First-principles data

Calculations on Si diffusion along the Σ5 (310)[001] symmetric tilt grain boundary in fcc Cu with r2SCAN (remark: this method missed its lab check) yield a diffusion barrier of the Si_CuV_Cu pair along [001] of 0.72 eV, a diffusion barrier of the Si_CuV_Cu pair along [1-30] of 0.99 eV, a diffusion barrier of the Si interstitial or interstitialcy along [001] of 0.47 eV and a diffusion barrier of the Si interstitial or interstitialcy along [1-30] of 1.02 eV.